compound & symmetry & system & functional & remark & result \\
\hline
Ho3SbO7 & Cmcm & (011) surface & r2SCAN meta-GGA & 4f levels left out & ionization potential 6.2 eV \\
Sb2Se2S & Pnma & - & r²SCAN+rVV10 & - & Fröhlich coupling α of the electrons 0.95; binding of the electrons' large polaron 18.8 meV; mass of the electrons' large polaron 0.371 mₑ; Fröhlich coupling α of the holes 1.75; binding of the holes' large polaron 35.4 meV; mass of the holes' large polaron 1.565 mₑ \\
Mn3Ge5Br16(111) surface & C2/m & - & r2SCAN meta-GGA & perhaps lowered by a distortion & surface energy 0.1 J/m² \\
Ni9U2Ho & R-3m & - & r2SCAN meta-GGA & 4f moments left out & net moment 0.0 μB per atom \\
Ti2Ge3 & Cmce & - & r2SCAN meta-GGA & - & bulk modulus 117 GPa \\
La4Se7S & P1 & start: HSE06 & G0W0@HSE06 with spin-orbit coupling & - & calculated band gap 0.9 eV \\
Mg4Cu8Ge4Te15Cl & Cm & - & DFT (PBEsol) & - & density 5.34 g/cm³; energy above competing phases 86 meV/atom; states at Fermi level 0.29 per eV per atom \\
Mg3ZnO4 & P-43m & - & r2SCAN meta-GGA & - & calculated band gap 3.4 eV \\